DFT results

MgO (Fm-3m, No. 225), primary Mg recoil, bonded to 6 O, 184-atom cell at 0 K, kicked about 3° off [211], 37° from pointing at a bonded neighbour, on a line that passes 1.1 Å from the O atom 3.5 Å ahead, one trajectory after a recoil of 56.3 eV; r2SCAN molecular dynamics; excess potential energy over the defect-free crystal at t = 3.19 fs 3.19 eV; excess potential energy over the defect-free crystal at t = 4.81 fs 7.48 eV; excess potential energy over the defect-free crystal at t = 7.05 fs 12.42 eV; excess potential energy over the defect-free crystal at t = 10.08 fs 14.71 eV; excess potential energy over the defect-free crystal at t = 15.51 fs 29.49 eV; excess potential energy over the defect-free crystal at t = 22.87 fs 24.40 eV
Si3N4, recoiling Si atom, β-Si3N4 structure, bonded to 4 N, 182-atom cell at 0 K, kicked about 3° off [11-20], 25° from pointing at a bonded neighbour, on a line that passes 0.7 Å from the N atom 1.6 Å ahead, one trajectory after a recoil of 39.1 eV; r2SCAN (remark: not checked against measurements); max. PE over trajectory frames (perfect lattice taken as zero) 33.20 eV